Simulation summary

Compound & Symmetry & Case & Theory & Calculated bandgap [eV] & experiment \\
\hline
TiSnS$_{4}$ & P$\bar{3}$m1, No. 164 & - & DFT-HSE06 & 1.07 & - \\
In$_{3}$GaTe$_{4}$ & P3m1, No. 156 & -3% biaxial strain in the (0001) plane & HSE06@PBE & 1.22 & - \\
half-Heusler titanium cobalt antimonide & F$\bar{4}$3m, No. 216 & - & B3LYP & 1.95 & - \\
CuInBr$_{4}$ & P2/m, No. 10 & - & r2SCAN+D4 & 0.68 & - \\
Pd$_{2}$GeBi & Cm, No. 8 & +1% uniaxial strain along [100], other dimensions held & DFT-PBE & 0.00 & - \\
Ge8S3Se5 & C2/m & - & B3LYP & 0.25 & - \\
K$_{2}$TaNbO$_{6}$ & P4/mmm, No. 123 & - & DFT-PBE & 1.77 & KTa0.5Nb0.5O3 (alloy): band gap = 3.6 eV \\
Ga$_{3}$P$_{2}$N & Cmc2$_{1}$, No. 36 & - & HSE06@PBE & 2.41 & - \\
CaCN$_{2}$ (calcium cyanamide) & R$\bar{3}$m, No. 166 & - & HSE06@PBE & 4.74 & - \\
La$_{5}$Sn$_{3}$ & P6$_{3}$/mcm, No. 193 & on the lattice of La5Pb3 & revPBE & 0.00 & - \\
Ta$_{3}$Nb$_{4}$N$_{7}$ & C2/m, No. 12 & at 6 GPa & DFT (LDA) & 0.00 & - \\
HfO2 & C2/m & - & DFT-PBE & 4.96 & HfO2 (phase not stated): band gap = 5.8 eV (approximate) \\
cuprous bromide-IV & - & +2.25% biaxial strain in the (001) plane & r2SCAN+D3(BJ) & 1.31 & unstrained CuBr (zincblende, F-43m): band gap = 2.98 eV \\
ZnCl$_{2}$ (zinc dichloride) & R$\bar{3}$m, No. 166 & - & PBE0 & 6.42 & - \\
SnSi$_{2}$O$_{6}$ & C2, No. 5 & +1.6% biaxial strain in the (001) plane, other dimensions held & PBE0@PBE & 5.98 & - \\
Mg$_{2}$ZnO$_{3}$ & P$\bar{3}$m1, No. 164 & -3% uniaxial strain along [0001], other dimensions held & GW (G₀W₀@PBE) & 5.37 & - \\